| Formula | Symmetry | Method | Result |
|---|---|---|---|
| Mg-Rh-Sn compound Mg6Rh5Sn | Immm | DFT-r2SCAN | electrons per atom (filled shells, Rh 4d) 8.9; band centre from the Fermi level (filled shells, Rh 4d) -2.10 eV; electrons per atom (filled shells, Sn 5s) 1.6; band centre from the Fermi level (filled shells, Sn 5s) -8.24 eV; electrons per atom (filled shells, Sn 5p) 3.5; band centre from the Fermi level (filled shells, Sn 5p) -3.62 eV |
| La2AgBi | P4/mmm | r2SCAN+rVV10 | field gradient Vzz (La) 3.43 ×10²¹ V/m²; field gradient's asymmetry (La) 0.44; quadrupole coupling size (La) 17.1 MHz; highest NQR line (La) 3.59 MHz; field gradient Vzz (Ag) -4.83 ×10²¹ V/m²; field gradient's asymmetry (Ag) 0.00 |
| BP3N6 | P2_1/c | DFT-r2SCAN | distance to the next valence band 0.00 eV |
| YVO3 | P63cm | r2SCAN+U | electrons per atom (filled shells, Y 4d) 1.2; band centre from the valence band top (filled shells, Y 4d) -4.27 eV; electrons per atom (filled shells, V 3d) 3.1; band centre from the valence band top (filled shells, V 3d) -2.52 eV; electrons per atom (filled shells, O 2p) 5.0; band centre from the valence band top (filled shells, O 2p) -3.94 eV |
| CsPaOS2 | P2_1/m | r2SCAN+rVV10 shifted to the HSE06 gap | refractive index at 589 nm (at 24° from a) 2.02; refractive index at 589 nm (at 40° from c) 2.16; refractive index at 589 nm (along b) 2.32 |
| SbO(AsO4) | P2_12_12_1 | DFT-r2SCAN | mean electron mass 0.43 electron masses |
| Rb6Au2OBr2 | C2/m | r2SCAN+rVV10 | electrons per atom (filled shells, Rb 4p) 6.0; band centre from the valence band top (filled shells, Rb 4p) -11.11 eV; electrons per atom (filled shells, Au 5d) 10; band centre from the valence band top (filled shells, Au 5d) -2.48 eV; electrons per atom (filled shells, O 2p) 5.4; band centre from the valence band top (filled shells, O 2p) -0.06 eV |
| Ce6CdSi2S14 | P3 | DFT-r2SCAN | theoretical band gap 0.8 eV |
| barium rhodium silicide BaRh2Si | Pmmn | DFT-r2SCAN | volume 21 Å³ per atom |
| Ce2YbPdPt2Sn3 | Amm2 | DFT-r2SCAN | nearest neighbours (Pd–Sn) 2.79 Å; nearest neighbours (Pt–Sn) 2.85 Å; nearest neighbours (Ce–Pt) 3.05 Å; nearest neighbours (Yb–Pt) 3.09 Å |
| Hf-Pt-Au compound Hf3Pt12Au | P4/mmm | DFT-r2SCAN | theoretical band gap with spin-orbit coupling 0.00 eV |
| cesium thallium neptunium oxide Cs3TlNp2O9 | P-3m1 | DFT-r2SCAN | hole mass (in the ab plane) 1.9 m_e; hole mass (along c) 1.0 m_e |